Calculations on the bilayer with PtSe2 below and ZrSSe above, AbC CaB stacking, ZrSSe layered Se-Zr-S from the bottom (atomic planes listed from the bottom, A/B/C for anions, layers strained to share one in-plane unit cell) with r2SCAN+rVV10 (remark: not checked against measurements) yield a relative energy with respect to AbC AbC stacking of 92.99 meV per unit cell, an interlayer separation measured between the facing planes of atoms of 3.741 Å and an electrostatic potential offset between vacuum plateaus (top minus bottom) of -53.2 mV.